DFT results

* CsRb2Ir3Te6 (space group Cm): GGA-PBEsol (remark: doubtful) orientationally averaged effective hole mass (harmonic average) 1.057 mₑ
* ordered Sc0.5Al0.5N (space group P2/m): HSE computed smallest direct gap 1.913 eV
* Cd2MgZn3S6 (space group P1): r²SCAN+D3(BJ) computed energy band gap 2.43 eV
* CsLiTeBr4Cl2 (space group C2): LAK (remark: doubtful) orientationally averaged effective hole mass (harmonic average) 4.804 mₑ